Calculations on a (10-11)-oriented beta-quartz-type beryllium fluoride surface (10.0 Å film) with r²SCAN yield a computed E_gap of 7.06 eV. With r²SCAN, we obtain for a neutral nitrogen-site vacancy (site 3 of 4) in orthorhombic Mo₇WN₈ in No. 25 (32-atom cell) a mean outward NN displacement Δr around the defect of -0.022 angstrom and a max. displacement of host atoms of 0.055 angstrom.